DFT results

With RPBE on rescaled r²SCAN geometries, we obtain for cleavage through a sheet of Ag on Rh sites in the (111) plane of Rh [Fm-3m] (4.0 Ag per nm² or 1 per 4 primitive cells of the plane, neutral cell, cut between atomic planes 2.19 Å apart) (remark: not checked against measurements; may be of another magnetic state) a change in the rigid work of separation per Ag atom (from the pure crystal's) of -0.77 eV, a peak traction (in rigid separation, estimated at r2SCAN's peak opening) of 25.7 GPa and a relative change in the peak traction (from the pure crystal's, estimated at r2SCAN's peak opening) of -13.6 %.